crystal & symmetry & theory & remark & hole effective mass (harmonic mean over directions) [m₀] \\
\hline
monoclinic Ga$_{2}$CrN$_{3}$ & No. 12 & r²SCAN & doubtful & 1.026 \\